{"compound": "wurtzite Al0.67Sc0.33N with Gd on 8.33% of the cation sites", "system": "stress-free, one quasi-random Al28Sc16Gd4N48 cell", "method": "r²SCAN+rVV10", "remark": "not checked against measurements", "cell length a [Å]": 3.326, "lattice constant c [Å]": 5.044}
{"compound": "Y/Nb co-substituted Pca2₁ ZrO2 (Y on 3.12% of cation sites, Nb on 3.12% of cation sites)", "system": "relaxed lattice parameters and positions (zero stress), one Zr30YNbO64 SQS, no configurational averaging", "method": "LDA", "remark": "not checked against measurements", "cell length a [Å]": 5.216, "b-axis lattice parameter [Å]": 5.020, "lattice constant c [Å]": 5.035}